At the vdW-DF2 level, $\mathrm{Zn_{Sb}}$ in Rb$_{3}$SbF$_{6}$ in R3, No. 146 (1 in 4) (remark: doubtful: it includes the strain energy of another functional's geometry) shows a substitution energy E$_{sub}$ of 1.08 eV.
According to WC, $\mathrm{N_{O}}$ (site 1 of 2) in TiPbLa$_{2}$O$_{6}$ in R3, No. 146 (1 in 24) (remark: doubtful) has a cell spin magnetic moment of 0.264 μ_B and a max. atomic spin moment m$_{s}$ of 0.082 μ_B.
According to vdW-DF3-opt1, the (110) facet of ZnPd$_{2}$Mg in P4/mmm, No. 123 (8.3 Å film) (remark: doubtful: it includes the strain energy of another functional's geometry) has a surface energy of 1.45 J m-2.
According to PBEsol+SOC, $\mathrm{As_{Se}}$ in Al$_{2}$Se$_{2}$Te in I4$_{1}$md, No. 109 (1 in 16) has a cell spin magnetic moment of 0.994 μ_B, a max. atomic spin moment m$_{s}$ of 0.264 μ_B and a largest single-atom μ$_{orb}$ (magnitude) of 0.016 μ_B.
At the DFT (PBEsol) level, the (100) facet of Sn$_{2}$ZrHfS$_{8}$ in I$\bar{4}$m2, No. 119 (4.2 Å film) shows an electron affinity (EA) of 4.54 eV.
At the HSE06 hybrid DFT level, the (001) surface of VW2Si6 in C222 (6.4 Å film) shows a N(E) within ~0.2 eV of E$_{F}$ of 0.336 states/eV per atom.
According to PET-MAD-S 1.6 (machine-learned potential), MoAl2 in Cmcm (remark: without LO-TO splitting) has a highest Γ-point phonon frequency of 428 1/cm.
According to r2SCAN meta-GGA, $\mathrm{Ca_{Ta}}$ in Heusler AlCo$_{2}$Ta (1 in 8) has a substitution energy E$_{sub}$ of 2.46 eV.